Computed values

Crystal & Space group & Theory & C13 [GPa] & C33 [GPa] & C44 [GPa] & Largest atomic spin magnetic moment [μB] & Poisson's ratio (Voigt–Reuss–Hill average) & Longitudinal wave velocity of the polycrystalline aggregate [km s⁻¹] \\
\hline
SrVNiAs2 & I-4m2 & PBEsol & 55.22 & 83.95 & 31.96 & 1.040 & 0.296 & 4.456 \\